DFT results

| Compound | System | Theory | Remark | Electric quadrupole coupling constant C_Q of the O-17 nucleus [MHz] | η (EFG) |
|---|---|---|---|---|---|
| amorphous InGaZnO<sub>4</sub> quenched at 270 K/ps | O atom (bonded to 2 In, 1 Ga and 1 Zn; 3.55 Å from the defect) at interstitial H (charge +1; as a hydroxyl; nearest metals Zn at 2.5 Å, Zn at 2.5 Å, In at 2.7 Å, Ga at 3.0 Å and Ga at 3.0 Å) | r2SCAN meta-GGA | such values missed their lab check; a learned potential made the glass | 5.56 | 0.54 |